Crystal  Space group  Theory  Remark  V/N [A^3/atom]
HS  P4_12_12  rev-vdW-DF2  -  15.6
CoNiSi4  C2/m  DFT-PBEsol  -  12.6
Mn2AuZn  P4/mmm  SevenNet-l3i5 (machine-learned potential)  doubtful: it relaxed to a cell whose proportions differ from the given one's by over 8%  15.7
ordered Sn0.5Si0.5O2  P6_3mc  r²SCAN+rVV10  -  22.1